First-principles data

(001) YBiO$_4$ surface (#13), 10.9 Å film
functional: r2SCAN
surface energy σ: 1.17 J m⁻²

Nb2RhS6, neutral Rh vacancy in a sheet, 45-atom cell
functional: HSE06
work function Φ: 6.37 eV

Nb$_5$TiC$_6$ (#12), neutral vacancy on the C sublattice (V$_{\mathrm{C}}$) (site 2 of 2), 36-atom cell
functional: HISS
mean density of states in a window of roughly ±0.4 eV centred on E$_F$: 0.258 states/eV per atom

Ta4IrC2 (Cmcm), neutral Ta vacancy (4-fold site), 42-atom cell
functional: BEEF-vdW
mean density of states in a window of roughly ±0.4 eV centred on E$_F$: 0.493 states/eV per atom

Mg$_2$ScAu$_4$Al (#166), neutral vacancy on the Sc sublattice (V$_{\mathrm{Sc}}$), 32-atom cell, from the pure elements
functional: PET-MAD-S 1.6 (machine-learned potential)
defect formation enthalpy ΔH$_f$: 2.44 eV

CaZnHf2N4 (Cmcm), In substituting for Zn, 1 in 4
functional: r2SCAN
energy of substitution: 2.64 eV

(110) TaV$_2$Ru surface (#216), 4.3 Å film
functional: r2SCAN
remark: doubtful
mean density of states in a window of roughly ±0.2 eV centred on E$_F$: 0.970 states/eV per atom

CuGa2AsSe2 (Cmc21), (010) surface, 10.3 Å film
functional: HSE06
surface energy σ: 0.28 J m⁻²

ordered In$_{0.75}$Al$_{0.25}$As (#156)
functional: r²SCAN+rVV10
theoretical widest DOS gap near the Fermi level E$_F$: 0.588 eV
theoretical energy of the lowest unoccupied state relative to the highest occupied state: 0.588 eV

LaRuGe$_3$ (#107), As replacing Ge (As$_{\mathrm{Ge}}$) (5-fold site), 1 in 15
functional: r²SCAN+rVV10
energy of substitution: -0.53 eV

Fe2Co2Ni3Au5 (Cm)
functional: AM05
mean density of states in a window of roughly ±0.4 eV centred on E$_F$: 0.916 states/eV per atom
spin polarisation near the Fermi level: -61.63 %
largest atomic spin magnetic moment: 2.926 Bohr magnetons

Mg4ScZn5 (P4/mmm), neutral Zn-on-Sc antisite, 40-atom cell
functional: r2SCAN
average nearest-neighbor outward relaxation at the defect site: -0.207 Å
largest atomic shift in the host crystal: 0.222 Å

VPd$_4$Ni$_3$Ge$_4$ (#115), Al replacing Ni (Al$_{\mathrm{Ni}}$) (site 3 of 3), 1 in 12
functional: r2SCAN
energy of substitution: 1.13 eV

HfH2Se2 (C2/m), (010) surface, 11.4 Å film
functional: r2SCAN
surface energy σ: 0.49 J m⁻²

Sr3VN3 (Cmcm), neutral N interstitial, 28-atom cell, from the pure elements
functional: SevenNet-0 (machine-learned potential)
defect formation enthalpy ΔH$_f$: -1.41 eV

Sr$_2$Au$_3$Ga$_4$Bi (#21)
functional: r²SCAN+SOC
mean density of states in a window of roughly ±0.4 eV centred on E$_F$: 0.359 states/eV per atom

YbAuSb, (10-10) film, about 8 Å thick, with Pd for the outermost Au
functional: r2SCAN
remark: doubtful
mean density of states in a window of roughly ±0.2 eV centred on E$_F$: 0.661 states/eV per atom

(100) Pt$_4$PdCu$_4$ surface (#139), 8.0 Å film
functional: HSE06
mean density of states in a window of roughly ±0.2 eV centred on E$_F$: 0.400 states/eV per atom

Ni$_2$Pd$_2$Cu (#63)
functional: r2SCAN
mean density of states in a window of roughly ±0.4 eV centred on E$_F$: 0.996 states/eV per atom
spin polarisation near the Fermi level: -69.79 %
largest atomic spin magnetic moment: 0.932 Bohr magnetons
Pd$_4$Cu–Ni$_4$Cu mixing energy (I4/mmm endmembers as reference): 35.46 meV/atom
ν$_H$: 0.391
polycrystalline longitudinal elastic wave velocity v$_l$: 4.861 km s⁻¹

Na2NbF6 (P42/mnm), Sb substituting for Nb, 1 in 4
functional: OFR2
mean density of states in a window of roughly ±0.4 eV centred on E$_F$: 0.678 states/eV per atom

(11-20) RuTlF$_6$ surface (#166), 11.5 Å film
functional: HSE06
VBM depth below vacuum: 9.20 eV

Rb$_3$AuBr$_2$ (#139), Na replacing Rb (Na$_{\mathrm{Rb}}$) (next to 4 Au and 2 Br), 1 in 15
functional: DD-r²SCANH
theoretical widest DOS gap near the Fermi level E$_F$: 4.675 eV
theoretical energy of the lowest unoccupied state relative to the highest occupied state: 4.675 eV

La$_3$CuSiS$_7$ (#173), In replacing Si (In$_{\mathrm{Si}}$), 1 in 4
functional: r2SCAN
energy of substitution: 1.80 eV

Ba4Sr3Ca2 (C2/m), (010) surface, 6.7 Å film
functional: r²SCAN+SOC
remark: doubtful: it includes the strain energy of another functional's geometry
surface energy σ: 0.36 J m⁻²

RhIn5 (Pmma), Ag substituting for In (site 1 of 4), 1 in 20
functional: MACE-MPA-0 (machine-learned potential)
energy of substitution: 0.14 eV

ordered Mg$_{0.25}$Hg$_{0.75}$Se (#215), Br replacing Se (Br$_{\mathrm{Se}}$), 1 in 16
functional: PET-MAD-S 1.6 (machine-learned potential)
energy of substitution: -0.65 eV

FePtNi$_6$ (#187)
functional: MVS
mean density of states in a window of roughly ±0.4 eV centred on E$_F$: 1.052 states/eV per atom
spin polarisation near the Fermi level: -74.08 %
largest atomic spin magnetic moment: 3.152 Bohr magnetons

PdIn (P6/mmm), Tl substituting for In (site 2 of 2), 1 in 18
functional: HSE12s
mean density of states in a window of roughly ±0.4 eV centred on E$_F$: 0.360 states/eV per atom

2H-WTe2 (P63/mmc), Na substituting for W, 1 in 8
functional: LDA
remark: doubtful: it includes the strain energy of another functional's geometry
energy of substitution: 1.82 eV

NbO (#221), Gd replacing Nb (Gd$_{\mathrm{Nb}}$), 1 in 12
functional: PBEsol+U
mean density of states in a window of roughly ±0.4 eV centred on E$_F$: 0.355 states/eV per atom
spin polarisation near the Fermi level: -0.38 %
total magnetic moment per cell: 7.091 Bohr magnetons
largest atomic spin magnetic moment: 6.888 Bohr magnetons

LaBi3, (100) film, about 9 Å thick ({110} on the underlying tetragonal axes)
functional: HSE06
mean density of states in a window of roughly ±0.2 eV centred on E$_F$: 0.481 states/eV per atom

Sc3Pd2Zn7 (C2/m), neutral Sc-on-Zn antisite (site 2 of 3), 36-atom cell
functional: SOGGA
mean density of states in a window of roughly ±0.4 eV centred on E$_F$: 0.753 states/eV per atom